First-principles data

Task: estimate the r2SCAN+rVV10 result for a surface O atom (bonded to H and 2 Hf, and to Mo of the adsorbate; donating an H bond to O; 1.3 Å below the adsorbate-free surface's top heavy atom) beside the adsorbed product of the step N-H* + MoO2Cl2 → N-MoO2Cl* + HCl on aminated m-HfO2(001) surface with bridging NH2 and bridging OH coverages of 3.8 and 3.8 nm⁻², respectively (adsorbed at a surface density of 0.95 × 10¹⁴ per cm²) (remark: the surface is metastable, as it has a lower form; the product may have lower forms).
Answer: bonded O–H distance 0.97 Å, shortest O–Hf bond length 2.15 Å, distance from O to its farthest bonded Hf neighbor 2.21 Å, O–Mo(ads) bond length 2.44 Å and H···O distance of the donated hydrogen bond 2.07 Å